First-principles data

HSE predicts that orthorhombic In5MnPt6 in Immm has a DOS within ~0.4 eV of EF of 0.285 states/eV per atom, a near-EF spin polarization of -0.57 % and a largest local magnetic moment (spin contribution) of 4.508 Bohr magnetons.
GFN1-xTB (tight binding) gives rhombohedral Bi3SbSeTe5 in R3m (at p = 0.5 GPa) an average volume per atom of 29 Å³ per atom.
r2SCAN+SOC predicts that cubic MgMnNb6 in Pm-3 (-1.6% axial strain in the [111] direction) (remark: doubtful: the average over energy may be far from the value at the Fermi level itself, and can even change the other way) has a DOS within ~0.2 eV of EF of 0.707 states/eV per atom.
r2SCAN+rVV10 gives monoclinic Hf2S5SeV in Cm (at p = 1 GPa) a total magnetic moment per atom of 0.1 μB per atom.
HISS gives tetragonal GdNiSi in I41md a computed bandgap of 0.0 eV.
HSE06+D3(BJ) predicts that orthorhombic CF3I in Cmce (at p = 1.5 GPa) has a computed Eg (direct) of 4.595 eV and a hole effective mass (harmonic mean over directions) of 1.437 m_e.
r²SCAN predicts that tetragonal Ba2O6PbTi in P4/mmm (lattice parameters set to Ba2TiRuO6 values) has a computed bandgap of 1.0 eV.
GGA-PBEsol predicts that orthorhombic Co2Ni4PdPt in Pmmm (+0.5% axial strain in the [100] direction) has a lattice parameter a of 3.605 Å, a unit-cell parameter b of 3.600 Å, a lattice parameter c of 7.168 Å, a crystallographic density Dx of 11.68 g/cm^3, an average nearest-neighbor distance ⟨dNN⟩ of 2.539 Å and a shortest Ni–neighbor distance in the first coordination shell of 2.538 Å.
HSE predicts that trigonal LuN2Y in P-3m1 (at p = 4 GPa) has a computed bandgap of 0.9 eV.
HSE predicts that Ba2Ni3O8 in C2/m has a Ba-site bond length averaged over the 6 nearest neighbours of 2.617 Å.
AM05 gives Pd2Cd in P63/mmc a formation energy of -0.3 eV/atom.
optPBE-vdW predicts that orthorhombic Br3F in Cmc21 (at p = 2 GPa) has an average volume per atom of 25 Å³ per atom.